Calculated properties

| Compound | Space group | System | Functional | Distance from the H atom to its nearest neighbour, Zn (charge +1) [Å] | Displacement of the H atom from the lattice site (charge +1) [Å] | Distance from the H atom to its nearest neighbour, Zn (charge -1) [Å] | Displacement of the H atom from the lattice site (charge -1) [Å] |
|---|---|---|---|---|---|---|---|
| ordered Mg0.25Zn0.75Se | No. 215 | hydrogen substituting for selenium, atomically ordered alloy | DD-RSH-CAM | 1.77 | 0.80 | 1.65 | 1.31 |